DFT results

Crystal  Symmetry  Method  Offset of the lowest direct gap above the band gap computed with DD-r²SCANH [eV]
Ga2Si2O7  P21/c  DD-r2SCANH with spin-orbit coupling  0.03
Ba2ScSbO6  Fm-3m  DD-r2SCANH with spin-orbit coupling  0.06
Bi10 Ca2 O17  P1  DD-r2SCANH with spin-orbit coupling  0.05
Mg5 S4 Se1  I4/mmm  DD-r2SCANH with spin-orbit coupling  0.14
FeSi-type ruthenium monosilicide  -  DD-r2SCANH with spin-orbit coupling  0.10
β-Li3PO4  Pmn21  DD-r2SCANH  0.12
Al1 Ga3 O6  P-1  DD-r2SCANH with spin-orbit coupling  0.02
Li2ZnNb4O12  P1  DD-r2SCANH with spin-orbit coupling  0.04
chalcopyrite AgInS2  I-42d  DD-r2SCANH with spin-orbit coupling  0.00
Cu1 Pd1 S3 Sb1  P2_12_12_1  DD-r2SCANH with spin-orbit coupling  0.02
Al2Te3  Cc  DD-r2SCANH with spin-orbit coupling  0.20
Sc2SiO5 (scandium oxyorthosilicate)  C2/c  DD-r2SCANH  0.11
Cu1 Ga1 Mg1 Te3  Cm  DD-r2SCANH with spin-orbit coupling  0.09
Na6OTe2  P-3m1  DD-r2SCANH with spin-orbit coupling  0.04
Cl2 O5 Sb4  P2_1/c  DD-r2SCANH with spin-orbit coupling  0.49
Mg2Hg2TeSe3  C2  DD-r2SCANH with spin-orbit coupling  0.00
Cu2 S2 Se2 Si1 Zn1  Pc  DD-r2SCANH with spin-orbit coupling  0.00
HfS3 (hafnium trisulfide)  P2_1/m  DD-r2SCANH with spin-orbit coupling  0.05
GaAl3N4  Pm  DD-r2SCANH with spin-orbit coupling  0.00
Be1 O3 Zn2  Imm2  DD-r2SCANH with spin-orbit coupling  0.00
Al1 Ga3 P4  I-42m  DD-r2SCANH with spin-orbit coupling  0.04
In2Si2O7 (indium disilicate)  P2_1/c  DD-r2SCANH with spin-orbit coupling  0.13
As2 Ba5 O2  P4/mmm  DD-r2SCANH with spin-orbit coupling  0.00
Ge1 O5 Sn1 Sr1  C2/c  DD-r2SCANH with spin-orbit coupling  0.08
Be1 Mg1 Te2  I-42d  DD-r2SCANH with spin-orbit coupling  0.00
Cs2 Pt3 Se4  Fmmm  DD-r2SCANH with spin-orbit coupling  0.15
Bi2 Ge3 O9  P6_3/m  DD-r2SCANH with spin-orbit coupling  0.00
Y2O2Se (yttrium oxyselenide)  P-3m1  DD-r2SCANH with spin-orbit coupling  0.24
Zn3V2O8 (zinc orthovanadate)  Cmce  DD-r2SCANH with spin-orbit coupling  0.07
Hf5 K4 O12  P-3m1  DD-r2SCANH with spin-orbit coupling  0.00
Cd2 O3 Sr1  Cmcm  DD-r2SCANH with spin-orbit coupling  0.62
CaTe  F-43m  DD-r2SCANH with spin-orbit coupling  0.14